| Formula | Symmetry | Case | Method | Remark | Result | measured |
|---|---|---|---|---|---|---|
| CH2NH2(ads) → CH2NH(ads) + H(ads) on the Ru(10-15) surface | - | - | harmonic transition-state theory on optB88-vdW//rev-vdW-DF2 | the same calculation in rev-vdW-DF2 missed its lab check on barriers | log10(kf/s⁻¹) at 200 °C 3.5; log10(kf/s⁻¹) at 300 °C 5.2; log10(kf/s⁻¹) at 400 °C 6.4; log10 of the reverse rate coefficient in s⁻¹ per surface site at 300 °C, for unit coverages of the reacting species 1.8 | - |
| a shorted capacitor of wurtzite Al0.67Sc0.33N (0001) between W-ended WN(0001) electrodes | - | 8 cation planes thick, ordered alloy with zigzag chains of the rarer cation, NiAs-type WN strained to fit the film, abrupt single-domain model | RPBE on r2SCAN+rVV10 geometries | the same calculation in r2SCAN+rVV10 missed its lab check; includes any change in the interface's bonding | n-type SBH difference between polarization states (away from minus toward the electrode) -0.88 eV | - |
| La4Rh3 | I-43d | - | DFT-r2SCAN | - | cell parameter a 8.992 angstrom | a = 8.922 Å (anti-Th3P4 type, 41.5 to 42.5 at% Rh, X-ray diffraction) |
| gaseous AlH2(hfac) | - | 10 Pa in 100 Pa of N2, hfac: hexafluoroacetylacetonate | unimolecular rate theory on PBE0-D3(BJ) | the same calculation in ωB97M-V missed its lab check on main-group rates | common logarithm of the upper bound to the total one-step unimolecular thermal decomposition rate in s⁻¹ at 100 °C -19.7; common logarithm of the upper bound to the total one-step unimolecular thermal decomposition rate in s⁻¹ at 200 °C -12.1; common logarithm of the upper bound to the total one-step unimolecular thermal decomposition rate in s⁻¹ at 300 °C -7.1; common logarithm of the upper bound to the total one-step unimolecular thermal decomposition rate in s⁻¹ at 400 °C -3.6; T(k_tot,upper = 0.01 s⁻¹) for one-step unimolecular decomposition 460 °C | - |
| beta-silicon nitride | #176 | B-for-Si substitution, charge 0, spin 1/2, about Cs symmetry, nucleus: Si with 4 N at 1.73 to 1.75 Å, 4.13 Å from the atom with the most spin, mean of 2 alike | r2SCAN on HSE06 geometries | - | net unpaired spin inside the atomic Voronoi polyhedron 0.000 electrons | - |
| magnesia | #225 | pair made of a H interstitial defect and a Mg vacancy defect, charge -1, C4v symmetry, local vibrational mode: the 2nd highest of 2, a bend or wag of H across its bond to O, 2-fold degenerate | DFT-r2SCAN | - | kinetic energy distribution (KED) fraction for the H atom in the defect 0.85; squared amplitude of the normalised mass-weighted eigenvector on one O atom at a distance of 0.98 Å from the defect H 0.03 | - |
| gas-phase dissociative electron attachment e⁻ + Ta(CH2Ph)Cl4 → TaCl4 + CH2Ph⁻ | - | - | B2GP-PLYP-D3(BJ)//ωB97X-D3(BJ) | not checked against measurements | 0 K thermochemical limit for the reaction 1.43 eV | - |
| polar orthorhombic (Pca21) Hf0.5Zr0.5O2 with Sc on 3.12% of the cation sites and P on 3.12% of the cation sites | - | zero pressure, one Hf15Zr15ScPO64 SQS | r2SCAN+rVV10 | not checked against measurements | direction-averaged optical permittivity 4.81 | - |